Crystal & System & Theory & Remark & Molecular adsorption energy (negative if bound) [eV] \\
\hline
amorphous SiO$_2$ surface with an OH density of 4.1 nm⁻² & tricarbonyl(trimethylenemethane)ruthenium adsorbed on a full inhibitor layer of methanesulfonic acid (bound by MeSO3H + OH* → CH3SO3* + H2O; 3.4 per nm²), 1.45 nm² cell & optB88-vdW//r²SCAN+rVV10 & not checked against measurements; one patch of a glass that a learned potential made; the slab has a lower form & -0.83 \\